Formula & Symmetry & Method & Atomic volume [Å³ per atom] \\
\hline
YInV$_2$O$_8$ & I$\bar{4}$ & DFT-PBEsol & 11.3 \\